{"formula": "2H-WSe2 (P63/mmc) with Sb on 2.08% of the Se sites (6.7×10²⁰ cm⁻³)", "case": "bulk layered crystal, periodic array of neutral dopants, at the undoped r2SCAN+rVV10 lattice, no spin-orbit coupling", "xc": "LAK on r2SCAN+rVV10 geometries", "remark": "the same calculation in HSE06 missed its lab check; the sampled k-points may miss some valleys", "hole effective mass from the plasma frequency [mₑ]": 0.915, "unscreened Drude plasma energy [eV]": 1.01}
{"formula": "GaAlAs2:Cd (P-4m2, [Cd] = 3.4×10²⁰ cm⁻³, 3.12% of Al sites)", "case": "ordered alloy, neutral dopants in a periodic supercell, undoped r2SCAN lattice parameters, without SOC", "xc": "TASK on r2SCAN geometries", "remark": "the same calculation in HSE06 missed its lab check", "hole effective mass from the plasma frequency [mₑ]": 0.530, "unscreened Drude plasma energy [eV]": 0.943}
{"formula": "γ-polytype InSe (R3m) where As occupies 6.25% of the Se sites, dopant density 1.1 × 10²¹ cm⁻³", "case": "bulk van der Waals crystal, ordered neutral dopants on the site next to 3 In in the layer's lower half along z, lattice fixed at undoped-host r2SCAN+rVV10 values, 3m site, without spin-orbit coupling", "xc": "r2SCAN on r2SCAN+rVV10 geometries", "remark": "the same calculation in HSE06 missed its lab check; another form is close in energy, and other methods may prefer it; the mass is rough, as the band is strongly mixed", "hole effective mass from the plasma frequency [mₑ]": 0.704, "unscreened Drude plasma energy [eV]": 1.44}